compound	case	method	remark	reaction threshold energy from thermochemistry at 0 K [eV]
gas-phase dissociative ionization e⁻ + As(OH)(OiPr)2 → As(OH)(OiPr) + OiPr⁺ (rearranged) + 2 e⁻	-	B2GP-PLYP-D3(BJ)//ωB97X-D3(BJ)	not checked against measurements	9.09
gas-phase dissociative ionization e⁻ + BMe2(CH2Ph) → BMe(CH2Ph) + CH3⁺ + 2 e⁻	-	CCSD(T)//ωB97X-D3(BJ)	not checked against measurements	14.23
gas-phase dissociative ionization e⁻ + Mg(OH)(dmap) → Mg(dmap) + OH⁺ + 2 e⁻	dmap: 1-dimethylamino-2-propoxo	r²SCAN-D4//ωB97X-D3(BJ)	not checked against measurements	17.72
gas-phase dissociative ionization e⁻ + SnMe3(NSi2H6) → SnMe3⁺ + NSi2H6 + 2 e⁻	-	CCSD(T)//ωB97X-D3(BJ)	not checked against measurements	10.27
gas-phase ion-pair formation e⁻ + GaMe2(NMe3) → GaMe(NMe3)⁺ + CH3⁻ + e⁻	-	CCSD(T)//ωB97X-D3(BJ)	not checked against measurements	8.06